DFT results

r²SCAN predicts that Ba2Pt4AgSn3 [No. 115] has a DOS at EF of 0.49 per eV per atom.
r²SCAN gives VAsTe [No. 71] a DOS at EF of 0.31 per eV per atom.
r²SCAN predicts that V6FeSn [No. 200] has a DOS at EF of 0.94 per eV per atom.
r²SCAN gives Mg3ZrPt4 [Pmma] a DOS at EF of 0.26 per eV per atom.
r²SCAN predicts that Pd7Bi2Te2 [C2/m] has a DOS at EF of 0.27 per eV per atom.
r²SCAN predicts that Ba2Pt6ZnAs [No. 12] has a DOS at EF of 0.36 per eV per atom.
r2SCAN+rVV10 predicts that Ag2PbIrCl8 [P2/m] has a DOS at EF of 0.52 per eV per atom.
r²SCAN gives Ca3Zn2Al7 [R-3m] a DOS at EF of 0.35 per eV per atom.
r²SCAN gives Ca2NiPt4Sb3 [P-4m2] a DOS at EF of 0.48 per eV per atom.
r²SCAN predicts that Y2Pd6Ge [No. 164] has a DOS at EF of 0.40 per eV per atom.
r2SCAN+rVV10 gives La4Sb2AsP [No. 10] a DOS at EF of 0.060 per eV per atom.
r²SCAN gives Fe2Ni3Pt3 [No. 47] a DOS at EF of 0.56 per eV per atom.
r²SCAN predicts that Au2InSn [No. 59] has a DOS at EF of 0.29 per eV per atom.
r²SCAN gives Sc4MgRuGa2 [No. 166] a DOS at EF of 0.45 per eV per atom.
r2SCAN+rVV10 predicts that Sr8Bi5S [No. 82] has a DOS at EF of 0.51 per eV per atom.
r²SCAN gives SrScPt2 [No. 123] a DOS at EF of 0.51 per eV per atom.
r²SCAN gives DyCuGe [P63mc] a DOS at EF of 0.15 per eV per atom.
r2SCAN+rVV10 predicts that Ta2RhSe6 [No. 12] has a DOS at EF of 0.30 per eV per atom.
r²SCAN predicts that Mg2In3Ga [No. 25] has a DOS at EF of 0.42 per eV per atom.
r²SCAN gives Nb7Ir6 [R-3m] a DOS at EF of 0.81 per eV per atom.
r²SCAN predicts that Y5RhPd2 [Pbam] has a DOS at EF of 0.76 per eV per atom.
r²SCAN predicts that MgZn10In [Pmmm] has a DOS at EF of 0.30 per eV per atom.
r²SCAN gives TaFe4Ir [No. 216] a DOS at EF of 1.06 per eV per atom.
r²SCAN gives Cr4RhIr3 [No. 51] a DOS at EF of 0.76 per eV per atom.